We ran HISS on CoCu2 in P-3m1 and found that its density of states within about 0.4 eV of the Fermi level is 0.226 states/eV per atom, its spin polarisation near the Fermi level is -6.99 % and its largest spin moment on one atom is 1.914 μB.